{"compound": "BaTiV2O8", "space_group": "I-4m2", "system": "at 3 GPa", "method": "LDA", "volumetric change [%]": -2.226}
{"compound": "RuFeCr2N", "space_group": "P4/mmm", "system": "3 GPa", "method": "GGA-PBEsol", "volumetric change [%]": -0.912}
{"compound": "SnSi2CGe2", "space_group": "P3m1", "system": "at 10 GPa", "method": "r²SCAN", "volumetric change [%]": -9.096}
{"compound": "Ba2ZrTiO6", "space_group": "P4/mmm", "system": "at 16 GPa", "method": "LDA", "volumetric change [%]": -7.176}
{"compound": "LaCu2", "space_group": "P6/mmm", "system": "at 4.5 GPa", "method": "GGA-PBEsol", "volumetric change [%]": -5.776}
{"compound": "AuInTe2", "space_group": "P-6m2", "system": "at 0.5 GPa", "method": "LDA", "volumetric change [%]": -1.237}
{"compound": "NiCu2Se3", "space_group": "P-6m2", "system": "1.5 GPa", "method": "GGA-PBE", "volumetric change [%]": -2.042}
{"compound": "WMo3Se5Te3", "space_group": "P3m1", "system": "at 4 GPa", "method": "rev-vdW-DF2", "volumetric change [%]": -6.847}
{"compound": "SrK2H2Br2", "space_group": "P4/mmm", "system": "2 GPa", "method": "r²SCAN+D3(BJ)", "volumetric change [%]": -12.25}
{"compound": "C40 chromium disilicide", "system": "1.5 GPa", "method": "GGA-PBE", "volumetric change [%]": -0.749}
{"compound": "LuNi2B2C", "space_group": "I4/mmm", "system": "at 2 GPa", "method": "GGA-PBE", "volumetric change [%]": -1.023}
{"compound": "MoW2O9", "space_group": "P4/mmm", "system": "6 GPa", "method": "GGA-PBE", "volumetric change [%]": -2.499}